Simulation summary

gaseous ZnCl2(SMe2)⁻, doublet, anion of: dichloro(dimethyl sulfide)zinc | ωB97X-D3(BJ) | highest Cl Hirshfeld spin population 0.08 | Hirshfeld spin population on the dimethyl sulfide ligand 0.09
CO2 adsorbed on amorphous HfO2 with 6.7 OH per nm², coverage 0.84 per nm², intact | rev-vdW-DF2//r2SCAN+rVV10 (remark: not checked against measurements; one small patch, and a learned potential made the glass; at best metastable, as a reacted form is lower in r2SCAN+rVV10) | adsorption energy (negative if bound) -0.37 eV
SrTiO$_{3}$/BaTiO$_{3}$ superlattice (perovskite structure, (111) orientation), repeat unit of 1 + 3 cation layers, cell fully relaxed in R3m, pseudocubic a, b, c from shortest to longest, fixed-cell monodomain response at 0 K | r2SCAN+rVV10 with PBEsol's Born charges and ε∞ (remark: this method missed its lab check; the cell is polar, so this may be a frozen ferroelectric's response; omits the quantum motion that keeps real SrTiO3 non-polar) | secant permittivity along the layer normal between ±1 MV/cm 40.4 | polarization induced by 1 MV/cm (normal to the layers, in the stiffer sense) 3.20 μC/cm² | energy density stored at 1 MV/cm (normal to the layers, in the stiffer sense) 1.56 J/cm³ | polarization induced by 1 MV/cm (normal to the layers, in the softer sense) 3.77 μC/cm² | energy density stored at 1 MV/cm (normal to the layers, in the softer sense) 1.93 J/cm³
H at an interstitial site in amorphous Ga-Zn oxide (Ga:Zn = 2:1 at. ratio), site mean | HSE06 (relaxed in HSE06) (remark: a learned potential made the glass; not checked against measurements; the RPA puts such levels lower in energy) | (+/-) level's depth below the conduction band minimum -0.15 eV | position of the +1/-1 charge-state transition below the conduction band bottom, once each charge state has taken any downhill hop -0.17 eV | level depth E$_{C}$ − ε(+1/-1) with charge -1 limited to the hydride form -0.26 eV
single NH$_{3}$ molecule on pristine free-standing 2D SiO$_{2}$ (hexagonal bilayer), in its well within the opening | r2SCAN+rVV10 | perpendicular distance d of the centre of mass from the sheet's central plane 0.32 Å | acute angle between the line from the molecule's N to the mean of its H and the sheet's normal 77 degrees | charge carried by the molecule according to Bader partitioning 0.00 e | shortest H(molecule)–O(sheet) distance 2.22 Å | shortest H(molecule)–Si(sheet) distance 2.69 Å | shortest N(molecule)–Si(sheet) distance 3.18 Å
indium–lutetium neutral-atom pair in isolation, lowest-energy state found, zero impact parameter, as a function of c.m. collision energy | scalar-relativistic MP2 (remark: not checked against measurements) | closest-approach distance at 1 eV 2.205 Å | closest-approach distance at 3 eV 2.058 Å | closest-approach distance at 10 eV 1.803 Å | closest-approach distance at 30 eV 1.524 Å | closest-approach distance at 100 eV 1.221 Å
bismuth (No. 166), decohesion between adjacent (01$\bar{1}$2) planes, A7-type, interlayer spacing of 3.07 Å at the cleavage plane | r2SCAN (remark: not checked against measurements; may depend on the slab's thickness) | relaxed work of separation W$_{sep}$ in the 1×1 surface cell (both surfaces combined) 0.582 J/m2
amorphous InGaZnO$_{4}$ with a low mass density of 5.53 g cm⁻³, In atom (bonded to 5 O; 3.31 Å from the defect) at interstitial H (charge -1; as a hydroxyl; nearest metals Zn at 2.4 Å, Zn at 2.6 Å, In at 2.8 Å, Zn at 3.2 Å and In at 3.3 Å) | HSE06 on r2SCAN geometries (remark: such values missed their lab check, which had only other elements; a learned potential made the glass; metals trap two of the electrons, and in HSE06 such forms are almost never as stable as charge +1) | C_Q (e²qQ/h) of ¹¹⁵In -177 MHz
AlN(10$\bar{1}$0) fully covered with Al–NH$_{2}$ and N–H groups (one adsorbate per top-layer Al or N), band of the C-C stretch of CH3 bonded to C (mixed with the rock of CH3 bonded to C; one mode per cell) at the reacting site after the step N-H* + Hf(NEtMe)4 → N-Hf(NEtMe)3* + HNEtMe, slab model with a cell area of 0.9 nm² | r2SCAN+rVV10 (remark: not checked against measurements; noisy force constants; the product may have lower forms) | infrared intensity per cell for polarization perpendicular to the surface 0.3 km/mol
beta-silicon nitride (No. 176), N-site vacancy neighboring H at an interstitial site, charge +1, spin 1/2, on the N site with 3 Si at a mean 1.73 Å, about Cs symmetry, nucleus: Si with 1 H at 1.54 Å and 3 N at 1.70 to 1.71 Å, 3.38 Å from the atom with the most spin | r2SCAN on HSE06 geometries (remark: this charge is never the stable one; the isotropic part lacks core polarization) | Fermi-contact hyperfine coupling a for silicon-29 -261 MHz | axial component b of the ²⁹Si hyperfine tensor (A∥ = a + 2b) -23.3 MHz
gallium zinc oxide (amorphous, 1 Ga per 2 Zn), O atom (bonded to 1 Ga and 2 Zn; 2.65 Å from the defect) at interstitial H (charge -1; as H on metal; nearest metals Zn at 1.7 Å, Zn at 1.7 Å, Zn at 2.6 Å, Ga at 2.6 Å and Zn at 3.4 Å) | r2SCAN (remark: not checked against measurements; a learned potential made the glass; usually not the lowest form at this charge; without the cell's charged background, about 0.2 eV higher per unit of positive charge; with the core hole its sign may differ) | initial-state ΔBE(O 1s) vs. the O mean in the defect-free film -0.57 eV | initial-state O 1s core-level binding energy shift relative to the same atom in the defect-free structure -0.05 eV
substitutional Si on Al sites at the Σ3 (111)[1$\bar{1}$0] STGB in CsCl-structured NiAl, solute concentration per unit boundary area: 1.76 nm⁻² | PBEsol (remark: not checked against measurements) | lowest segregation energy relative to the same kind of site in bulk NiAl (negative if bound) -0.15 eV